Formula, Space group, System, Method, Remark, Result
CSi7Sn2, #1, "biaxial ε∥ = +1.2%, (001) plane", r2SCAN, -, mean atomic volume 20.5 Å³ per atom
SrAl2Si2, P-3m1, -, PBEsol, -, ΔHf -0.31 eV per atom
ordered Sc0.5In0.25Al0.25N, #10, -, PBEsol, -, G_VRH 129.6 GPa; E_Hill 323.2 GPa; Poisson's ratio νH in the Hill approximation 0.246; longitudinal sound velocity vl (polycrystalline) 8.378 km/s; S-wave velocity of the polycrystalline material 4.860 km/s
CuLaO4Sr, #42, -, WC, -, "near-Fermi-level density of states (DOS, window half-width ≈ 0.4 eV) 0.258 states/eV per atom"
ReS7TeTi3, #156, -, PBEsol, -, "near-Fermi-level density of states (DOS, window half-width ≈ 0.4 eV) 0.636 states/eV per atom; maximum spin magnetic moment on a single atom 0.004 μ_B"
Ag2CuSn, #6, -, PBE, doubtful: it includes the strain energy of another functional's geometry, ΔHf 0.06 eV per atom
BiMg2SbYb, #156, -1.5% axial strain in the [0001] direction, SevenNet-l3i5 (machine-learned potential), -, minimum optical phonon frequency ω_min at the Γ point (imaginary modes negative) 52.46 cm^-1
C2GaTa, #160, -, MACE-MPA-0 (machine-learned potential), -, elastic constant C44 46.89 GPa; Poisson's ratio νH in the Hill approximation 0.331; longitudinal sound velocity vl (polycrystalline) 5.193 km/s; S-wave velocity of the polycrystalline material 2.609 km/s; θD^el 366.4 K
ordered Ba0.5Sr0.5Zr0.5Ti0.5O3, #25, -, PBEsol, -, "mass density 5.697 g/cm^3; nearest-neighbor distance averaged over all atoms 2.105 Å; cell length a 5.686 Å; lattice constant b 5.695 Å; cell parameter along the c axis 4.141 Å; ⟨dNN⟩ (Zr site, 6-fold coordination) 2.077 Å"
Al2GaIn3Sb6, #8, -, PBEsol, -, cell length a 14.86 Å; lattice constant b 4.484 Å; cell parameter along the c axis 12.65 Å; mass density 5.220 g/cm^3; nearest-neighbor distance averaged over all atoms 2.700 Å; β (conventional cell) 115.2 degrees
Ga2InN3, #164, -2% axial strain in the [11-20] direction, HSE06@PBE, -, calculated smallest valence-to-conduction band gap at the same k-point 2.111 eV
WNbCN, P-6m2, on the lattice of HfNbCN, r2SCAN, -, calculated energy band gap 0.00 eV
Sb2GaP2As, P3m1, -, PBEsol, -, "near-Fermi-level density of states (DOS, window half-width ≈ 0.2 eV) 0.214 states/eV per atom"
Ag3Hg, #221, -, PBEsol, -, compression modulus 110 GPa
ordered Ta0.6Nb0.4N, #38, "biaxial ε∥ = -0.5%, (001) plane", optB88-vdW, -, "near-Fermi-level density of states (DOS, window half-width ≈ 0.2 eV) 0.064 states/eV per atom"
IrCoSi2, P21, -1% uniaxial strain along [100], PBEsol, -, calculated energy band gap 0.00 eV